Simulation summary

Q: What does LAK on r²SCAN geometries give for an O atom (bonded to 3 In and 1 Zn; 3.15 Å from the defect) at interstitial H (charge +1; as a hydroxyl; nearest metals Zn at 2.5 Å, In at 2.6 Å, In at 2.6 Å, Zn at 2.6 Å and Zn at 2.9 Å) in amorphous indium zinc oxide with an atomic In:Zn ratio of 1:1 (remark: such values missed their lab check; a learned potential made the glass; includes a lasting rearrangement of the glass)?
A: The C_Q (e²qQ/h) of ¹⁷O is -1.96 MHz.

Task: estimate the DD-RSH-CAM result for Li(Si) in beta-Si3N4 [P63/m] (remark: the carriers may be the host's own; a charge may not be stable).
Answer: E(3+/0) - E_VBM 0.85 eV and E_CBM - E(3+/0) 6.03 eV

Q: What does LAK give for D024 HfPd3 (r²SCAN geometry)?
A: The ρλ along the a axis at constant λ is 43.3 ×10⁻¹⁶ Ω m², the (ρ₀λ)_c, constant mean free path is 25.7 ×10⁻¹⁶ Ω m² and the resistivity times electron mean free path (same λ for all states, from the directional mean of the conductivity) is 35.3 ×10⁻¹⁶ Ω m².

Task: estimate the CCSD(T)//ωB97X-D3(BJ) result for gas-phase BF(OH)2 fragmenting into B(OH)2 and atomic fluorine (remark: not checked against measurements).
Answer: 0 K bond dissociation energy 7.24 eV

Q: What does r²SCAN+rVV10 give for a substrate-free film of 10 cation planes cut parallel to (110) from a halite-type MgO crystal (Fm-3m) (2×2 supercell, 7 H2O adsorbed on each surface per 50 Å² cell) (remark: not checked against measurements)?
A: The energy relative to the bulk rock salt (Fm-3m) phase and free H2O at 0 K is -185.9 meV per cation.

Q: What does r²SCAN+rVV10 give for interstitial Au in zinc-blende InAs [F-43m]?
A: The QTAIM charge of the Au atom with the defect in the +1 charge state is -0.34 e.

Task: estimate the HSE06 on r²SCAN+rVV10 geometries result for a (100) slab in vacuum with 2 cation layers cleaved from bulk α-PbO2-type TiO2 (space group Pbcn) (indices defined for lattice constants 4.5, 5.5, 4.9 Å, nothing adsorbed) (remark: not checked against measurements; the film left that phase as it relaxed, and what it became depends on the search; the k-mesh can miss a band edge).
Answer: VBM depth below the mean vacuum level of the two faces 9.00 eV, electron affinity χ (two-surface average) 4.23 eV and computed electronic band gap (counting any surface states) 4.77 eV

Task: estimate the r²SCAN + Boltzmann transport result for MnP-type NiSi(010) with a thin melt-quenched Ta overlayer (layer atom density 26 per nm², sample mean (N = 2), simulation cell area 114 Å²) (remark: this method missed its lab check on pure metals; a learned potential made the layer; so thin a layer can crystallize, which makes the result depend on the cell).
Answer: 1 − p, with p the Fuchs specularity parameter (0 for specular reflection) 0.861, surface-scattering contribution to the resistivity–thickness product per surface, thick-film limit, averaged over current directions 18.68 μΩ cm nm, Δρ·d per surface, thick-film limit, I ∥ [100] 14.27 μΩ cm nm and Δρ·d per surface, thick-film limit, I ∥ [001] 23.09 μΩ cm nm

Task: estimate the r²SCAN+rVV10 result for the band of the bend of OH bonded to two Hf (the 2nd highest in wavenumber of 5 such; one mode per cell) at the reacting site before the step O-H* + O-HfCl3* → (O)2HfCl2* + HCl (earlier: HfCl4 binds at O-H and loses Cl as HCl) on hydroxylated monoclinic HfO2(-111) slab carrying 2.3 bridging and 2.3 terminal OH groups per square nanometer (A_cell = 1.3 nm²) (remark: not checked against measurements).
Answer: per-cell infrared absorption intensity for light polarized normal to the surface 18 km/mol

Task: estimate the LAK result for C40 VSi2 [P6222] (r²SCAN geometry).
Answer: ρλ along the a axis at constant λ 18.4 ×10⁻¹⁶ Ω m², (ρ₀λ)_c, constant mean free path 17.2 ×10⁻¹⁶ Ω m² and resistivity times electron mean free path (same λ for all states, from the directional mean of the conductivity) 18.0 ×10⁻¹⁶ Ω m²

Q: What does r²SCAN on HSE06 geometries give for the P(Si)-N(i) associate in 4H-SiC [P63mc] (4H polytype, charge +1, spin 1/2, on the quasi-cubic site of Si, about C1 symmetry, nucleus: C with 1 P at 1.79 Å and 3 Si at 1.88 to 1.95 Å, 2.7 Å from the atom with the most spin) (remark: in a test radical the isotropic part was over 25% off the all-electron value)?
A: The A_iso(¹³C) is 21.4 MHz and the ¹³C anisotropic hyperfine parameter b (A∥ = a + 2b) is 3.46 MHz.

Task: estimate the HSE06 on r²SCAN geometries result for an O atom (neighbours Ga at 1.91 Å (which has 4 O), Ga at 2.16 Å (5 O), In at 2.21 Å (5 O), In at 2.23 Å (6 O); 3.27 Å from the defect) at an O vacancy (charge +1; the missing O was bonded to 1 In, 2 Ga and 1 Zn; nearest metals In at 2.1 Å, Ga at 2.4 Å, Zn at 2.6 Å, Ga at 2.8 Å and Zn at 3.2 Å) in amorphous In-Ga-Zn oxide (In:Ga:Zn = 1:4:1) (remark: not checked against measurements; a learned potential made the glass; this form is never the stable one in HSE06).
Answer: ¹⁷O a_iso -96.0 MHz, ¹⁷O hyperfine tensor eigenvalue closest to zero -75.0 MHz, principal value of A(¹⁷O) with the second-largest magnitude -75.0 MHz and ¹⁷O hyperfine principal value (largest in magnitude) -137 MHz

Q: What does ωB97M-V//ωB97X-D3(BJ) give for the unimolecular dissociation pathway SiCl3(SH)⁻ → SH⁻ + SiCl3 in vacuum (remark: not checked against measurements)?
A: The dissociation energy at 0 K is 2.21 eV.

Task: estimate the a mean-field microkinetic model on r²SCAN+rVV10//rev-vdW-DF2 (worse than guessing on published processes) result for thermal ALD of CuAl2 on Al-terminated θ-CuAl2(001) from [Cu(iPr-amd)]2, then AlH3(N(CH3)3) (doses: 10 Pa for 2 s then 100 Pa for 10 s, with 5 s purges, iPr-amd: N,N'-diisopropylacetamidinate) (remark: this model missed its lab check; the precursor already loosens a ligand as it lands; the model has no sink for the precursor's carbon, so any that stays limits growth; saturation is unsure, as dense layers rebuild the surface; the cycles deposit an excess of the co-reactant's metal, with solid AlN favoured; the co-reactant alone keeps depositing its own metal).
Answer: net per-cycle Al growth at 100 °C 250 atoms/nm² and net per-cycle Cu growth at 100 °C 0.0069 atoms/nm²

Task: estimate the r²SCAN+rVV10 result for a freestanding ZrO2 membrane with (011) faces and 8 cation layers, derived from the monoclinic P21/c polymorph (38 Å² surface cell, 3 HCl added to each of the top and bottom faces) (remark: the same calculation in HSE06 missed its lab check; sensitive to the arrangement of H; the k-mesh can miss a band edge).
Answer: ionisation potential from the bulk valence band maximum averaged over the two faces 8.02 eV

Task: estimate the HSE06-D3(BJ)//r²SCAN+rVV10 result for the reaction N-H* + MoOCl4 → N-MoCl4(OH)* on AlN(0001) with θ(NH2) = 0.75 and θ(NH3) = 0.25 per top-layer Al atom (slab cell with a surface area of 1.00 nm²) (remark: not checked against measurements; other bonds change too; the polar slab has an unscreened field).
Answer: reaction energy from the separated reactants to the adsorbed products, with the surface annealed -1.00 eV